* tetragonal AsTeU (space group P4/nmm), P dopant on a Te site, 1 in 8: DFT-PBEsol substitutional energy 0.09 eV
* orthorhombic BNi (space group Cmcm), Ga dopant on a Ni site, 1 in 12: DFT-r2SCAN substitutional energy 2.81 eV
* trigonal S5Se5Sn3Zr2 (space group P3m1), Cl dopant on a S site (site 3 of 5), 1 in 15: HSE06+D3(BJ) (remark: doubtful: it includes the strain energy of another functional's geometry) substitutional energy 0.02 eV
* monoclinic HfS3 (space group P21/m), Sb dopant on a S site (site 3 of 3), 1 in 24: DFT-PBEsol (remark: doubtful: it includes the strain energy of another functional's geometry) substitutional energy 3.75 eV
* orthorhombic Mg2PdPt (space group Cmmm), Ni dopant on a Pt site, 1 in 8: PET-OMat-S (machine-learned potential) substitutional energy 1.47 eV
* cubic CuLaMgZn (space group F-43m), Au dopant on a Mg site, 1 in 8: DFT-PBEsol substitutional energy -0.17 eV
* tetragonal Hg4SeTe4Zn (space group I-4), Ga dopant on a Hg site, 1 in 12: DFT-HSE06 (remark: doubtful: it includes the strain energy of another functional's geometry) substitutional energy 0.34 eV
* cubic Mg6O8Si (space group Fm-3m), Au dopant on a Mg site, 1 in 12: DFT (LDA) (remark: doubtful: it includes the strain energy of another functional's geometry) substitutional energy 8.27 eV
* monoclinic Br6GeMn2 (space group C2/m), Fe dopant on a Mn site, 1 in 8: rVV10 (remark: doubtful: it relaxed to a cell whose proportions differ from the given one's by over 8%) substitutional energy 1.09 eV
* chalcopyrite AgInS2 (space group I-42d), Zr dopant on an Ag site, 1 in 10: AM05 (remark: doubtful: it includes the strain energy of another functional's geometry) substitutional energy 0.16 eV
* orthorhombic AlCu2InO4 (space group Pmma), Ag dopant on a Cu site (site 1 of 2), 1 in 8: DFT (LDA) substitutional energy 0.48 eV
* chalcopyrite ZnGeAs2 (space group I-42d), Si substituting for Zn, 1 in 16: DFT-PBEsol (remark: doubtful) substitutional energy 1.42 eV